First-principles data

compound  system  theory  remark  ΔE vs. polar Pca21 film [meV per formula unit]
antipolar orthorhombic (Pbca) ZrO2 with Ce on 6.25% of the cation sites  clamped to the polar phase's (001) plane at +1% biaxial strain, in its own lowest orientation, one quasi-random Zr30Ce2O64 cell  DFT (r2SCAN)  not checked against measurements  -6.0